Simulation summary

a free-standing (100) film of 6 cation layers cut from antipolar orthorhombic (Pbca) Hf0.5Zr0.5O2, indexed on a 10.0 × 5.2 × 5.1 Å cell, Hf and Zr in alternate planes, with 1 H2O taken up on each face per 27 Å² cell; r2SCAN+rVV10 (remark: not checked against measurements); change from the bulk in the spacing between cation layers 1 and 2 (counted from the surface, mean of both faces) -0.5 %; change from the bulk in the spacing between cation layers 2 and 3 (counted from the surface, mean of both faces) 0.0 %; change from the bulk in the spacing between cation layers 3 and 4 (counted from the surface, mean of both faces) -0.3 %
Y2Mo3Si4 (P21/c), crystal structure from r2SCAN, cell edges c, a, b in order of increasing length; HSE06 + Boltzmann transport with a constant mean free path (remark: the same calculation in r2SCAN missed its lab check); ordinary weak-field Hall coefficient at 295 K (negative if electron-like) (averaged over directions) -24.0 ×10⁻¹⁰ m³/C
pair of neutral Na and Sn atoms in vacuum, in the lowest electronic state located; scalar-relativistic r2SCAN; energy of the next electron configuration found above the lowest (1.5 Å apart) 0.47 eV; energy of the next electron configuration found above the lowest (1.6 Å apart) 0.58 eV; energy of the next electron configuration found above the lowest (1.8 Å apart) 0.87 eV; energy of the next electron configuration found above the lowest (2.4 Å apart) 0.86 eV
the gas-phase reaction Sc(OtBu)3 + H2O → Sc(OH)(OtBu)2 + tBuOH; transition-state theory on ωB97M-V//PBE0-D3(BJ) (remark: not checked against measurements; the saddle lies below the separated products; the reactants first form a complex; the barrier from the reactants' complex may be much higher; at the collision or kT/h limit); log10 of the rate per molecule in s⁻¹ under 100 Pa of the co-reactant (200 °C) 7.0
gaseous SiO(OH), name: hydroxooxosilicon; binary-encounter-Bethe (BEB) theory on Hartree-Fock orbitals with an ωB97M-V threshold (remark: not checked against measurements); peak total electron-impact ionization cross section 5.79 Å²; electron energy at the peak of the ionization cross section 86 eV
pair of neutral K and Y atoms in vacuum, spin-polarized (unrestricted), lowest state found; scalar-relativistic r2SCAN; expectation value of S² (1.2 Å apart) 1.00; expectation value of S² (1.3 Å apart) 1.01; expectation value of S² (1.4 Å apart) 2.11; expectation value of S² (1.5 Å apart) 2.01; expectation value of S² (1.6 Å apart) 2.01; expectation value of S² (1.8 Å apart) 2.04
reaction Ta((CH3)3CN)* → Ta(CH3C(CH2)(CH3)N)* + H* on Si-terminated TaSi2(10-12); r2SCAN+rVV10//rev-vdW-DF2 (remark: the same calculation in rev-vdW-DF2 missed its lab check; the barrier may be too low, as DFT didn't follow the whole path); activation barrier from the adsorbed reactant 1.06 eV
gas-phase electron-impact dissociative ionization e + CHF=CH → C2HF⁺ + H + 2e, parent molecule: 2-fluorovinyl radical; PBE0-D3(BJ)//ωB97X-D3(BJ) (remark: not checked against measurements); thermochemical threshold energy at 0 K 13.12 eV
gas-phase reaction Ru(EtCp)Me(CO)2 + H2 → Ru(EtCp)H(CO)2 + CH4; PBE0-D3(BJ); magnitude of the transition state's imaginary frequency 1040 cm-1; H-H distance in the transition state (breaking bond) 1.101 Å; Ru-C distance in the transition state (breaking bond) 2.247 Å; C-H distance in the transition state (forming bond) 1.503 Å; Ru-H distance in the transition state (forming bond) 1.691 Å
gaseous ClF3, name: chlorine trifluoride; ωB97M-V//ωB97X-D3(BJ) (remark: not checked against measurements); vertical ionization energy 12.80 eV; adiabatic ionization energy 12.38 eV; vertical electron affinity 1.08 eV; adiabatic electron affinity 3.47 eV
the reaction cyclo[CH(SiI2)CHCHCHCH]* → (Cp)* + SiI2* on Si-terminated MnP-type RhSi(011) (axes b < a < c); optB88-vdW//rev-vdW-DF2 (remark: not checked against measurements); reaction energy (each species adsorbed separately) 0.63 eV
layered hexagonal (held flat) Al0.83Sc0.17N with compensating vacancies on 2.08% of the cation sites and compensating vacancies on 2.08% of the N sites, fully relaxed, single Al39Sc8N47 SQS; DFT (LDA) (remark: not checked against measurements); energy relative to the wurtzite phase 74.1 meV per formula unit
Σ29 (423)[11-2] symmetric tilt grain boundary in rock-salt TiN; DFT-PBEsol (remark: not checked against measurements); work of separation 3.40 J/m²
Al2O3 layer on the (110) surface of In0.5Ga0.5As, model's 3 Al atoms bonded to four O and one As in the amorphous Al2O3 in a stack; PBEsol on HSE06 geometries (remark: atoms' shifts narrowly missed their lab check; one small model of the interface; the alloy is an ordered stand-in; the frozen core made Al's shifts 12% off in test molecules); mean initial-state Al 2p binding-energy shift (relative to the mean line inside the amorphous Al2O3) 0.18 eV; lowest initial-state Al 2p binding-energy shift (relative to the mean line inside the amorphous Al2O3) 0.06 eV; highest initial-state Al 2p binding-energy shift (relative to the mean line inside the amorphous Al2O3) 0.40 eV
AsOF2⁻ formation by gas-phase elimination of atomic F from AsOF3⁻; ωB97M-V//ωB97X-D3(BJ) (remark: not checked against measurements); dissociation energy at 0 K 2.33 eV
otherwise hydrogen-covered germanium (001)-(2×1) surface, reaction Ge2H6(g) → GeH3* + GeH3* (dissociative adsorption; GeH3 goes to the Sn atom and GeH3 to the Ge atom) at the two atoms of one dimer (bare Ge and bare Sn), slab model with a 2.56 nm² lateral cell; RPBE//r2SCAN+rVV10 (remark: r2SCAN+rVV10 missed its lab check on barriers; a lower path may exist); activation barrier (from the adsorbed state) 0.98 eV; transition-state energy (relative to the separated reactants) 1.23 eV; overall barrier (largest rise from any state to a later one) 1.23 eV
loss of one Br atom from adsorbed AlBr2 to the Al/Sc-terminated Al3Sc(111) surface, leaving AlBr* and Br*; rev-vdW-DF2 (remark: this method puts whole depositions too far uphill); reaction energy (each species adsorbed separately) -0.15 eV
HfSiO4 (I41/amd), vacancy of Si, net spin 3 μB at charge +1 and 2 μB at charge 0; DFT-HSE06 (remark: the same atoms are lower as another defect; the spin is unsure; the carrier changes its orbital on the way; a real capture probably passes through an excited state; from an extrapolated curve; such barriers missed their lab check, and real ones can be far lower); classical capture barrier from the configuration-coordinate curves (hole capture at charge 0) 0.00 eV
gas-phase dissociative electron attachment e⁻ + nBuOH → CH2CH2OH + C2H5⁻, parent molecule: 1-butanol; CCSD(T)//ωB97X-D3(BJ) (remark: not checked against measurements); thermochemical threshold energy at 0 K 3.97 eV
AlN:Be (layered hexagonal, planarity enforced, Be = 6.25% of cations, compensating V_N = 2.08% of N sites), fully relaxed, single Al45Be3N47 SQS; r2SCAN+rVV10 (remark: not checked against measurements); lattice constant a 3.277 Å; lattice constant c 4.137 Å
the gas-phase ligand exchange InF3 + BH3 → InHF2 + BH2F; PBE0-D3(BJ)//ωB97X-D3(BJ) (remark: not checked against measurements); transition-state enthalpy at 298 K (relative to the separated reactants, singlet path, step 2 of 2) -136.5 kJ/mol
unimolecular decomposition of CCl2I(g) to CClI(g) and Cl(g); CCSD(T)//ωB97X-D3(BJ) (remark: not checked against measurements); bond dissociation energy at 0 K 2.90 eV
the aqueous cleavage of the Si-H bond of Si(OSiH3)2(SiH3)-H (a cluster model of silicon's native oxide) by HF, 3 further explicit waters, etchant at 1 mol/L, associative path; PBE0-D3(BJ)/SMD//B3LYP-D4 (remark: this method missed its lab check); Gibbs energy barrier at 25 °C (largest rise from the reactants or any minimum reached first) 73.1 kJ/mol; log10 of the Eyring rate per bond in s⁻¹ (25 °C, 1 mol/L of etchant) 0.0
(101)-oriented α-cristobalite SiO2 with a single-silanol surface concentration of 4.9 × 10¹⁴ cm⁻², C atom (in C8H21HfN2O; bonded to 3 H and C; one of 4 alike) of the adsorbed product of the step O-Hf(NEt2)3* + H2O → O-Hf(NEt2)2(OH)* + HNEt2 (earlier: Hf(NEt2)4 binds at O-H and loses NEt2 as HNEt2), areal coverage of 0.61 per square nanometer; HSE06 ΔSCF on r2SCAN+rVV10 geometries (remark: not checked against measurements; the product may have lower forms); core-level C 1s binding-energy shift (relative to C bonded to 3 H and C in gaseous Hf(NEt2)4) -0.03 eV
Si (silicon) (Fd-3m), Ga substituting for Si at an intrinsic stacking fault (ISF) on (111), charge state -1, relative to its bulk site; PBEsol on rescaled r2SCAN geometries (VASP) (remark: not checked against measurements; may be wrong, to judge by measurements); site energy (0.4 Å from the fault's middle, in hexagonal stacking) -0.032 eV; site energy (2.8 Å from the fault's middle, in hexagonal stacking) -0.030 eV
the gas-phase reaction ScCl2(SH) → ScCl2 + SH; a collision-limit estimate on ωB97M(2)//PBE0-D3(BJ) (remark: not checked against measurements); log10 of an upper bound on the high-pressure rate constant in s⁻¹ (200 °C) -24.7; log10 of an upper bound on the high-pressure rate constant in s⁻¹ (300 °C) -17.4; log10 of an upper bound on the high-pressure rate constant in s⁻¹ (400 °C) -12.3
gaseous C2HCl3⁺, doublet, cation of: trichloroethylene; ωB97X-D3(BJ); zero-point energy 0.692 eV; lowest harmonic wavenumber 153 cm-1; highest harmonic wavenumber 3218 cm-1
TiF3 adsorbed on Si-terminated C49-TiSi2(021) (axes a < c < b); RPBE//rev-vdW-DF2 (remark: the same calculation in rev-vdW-DF2 missed its lab check on binding energies; the surface itself rearranges); harmonic free energy of adsorption at 10 Pa (200 °C) 0.19 eV; harmonic free energy of adsorption at 10 Pa (300 °C) 0.47 eV; harmonic free energy of adsorption at 10 Pa (400 °C) 0.75 eV
product complex of the gas-phase silylation Ru(EtCp)2 + SiH4 → Ru(EtCp)(SiH3) + EtCpH, singlet; EtCpH: 1-ethylcyclopentadiene; PW6B95-D3(BJ)//ωB97X-D3(BJ) (remark: not checked against measurements); enthalpy at 298 K relative to the separated reactants 45.2 kJ/mol
hydroxylated monoclinic HfO2(-111), with 2.3 terminal OH and 2.3 bridging OH per nm², reaction O-H* + SiH2(NEt2)2 → O-SiH2(NEt2)* + HNEt2 (first ligand exchange), 1.31 nm² cell; RPBE//r2SCAN+rVV10 (remark: r2SCAN+rVV10 missed its lab check on barriers; a barrierless path may exist; a higher saddle may lie on the way; a lower path may exist; the by-product is still bonded; the reference surface relaxed to a lower form); reverse barrier (from the adsorbed products) 0.26 eV
aqueous equilibrium [NbF6]⁻ + F⁻ ⇌ [NbF7]²⁻; r2SCAN-D4/SMD//B3LYP-D4 with no outer waters (remark: the same calculation in ωB97M-V/SMD missed its lab check; the method's mean absolute error on like measurements is 8.8 log units); log10 of the binding constant at 25 °C 9.0
amorphous 2:1:2 indium-gallium-zinc oxide, O atom (neighbours Ga at 1.89 Å (which has 3 O), Zn at 2.04 Å (4 O), In at 2.13 Å (4 O), In at 2.46 Å (6 O); 2.41 Å from the defect) at an O vacancy (charge +1; the missing O was bonded to 1 In, 1 Ga and 1 Zn; nearest metals Ga at 1.8 Å, Zn at 1.9 Å, In at 2.4 Å, Zn at 3.3 Å and Zn at 3.4 Å); LAK on r2SCAN geometries (remark: a learned potential made the glass; this form is never the stable one in HSE06); net s spin on the atom (in its PAW sphere) 0.004 electrons; net p spin on the atom (in its PAW sphere) 0.063 electrons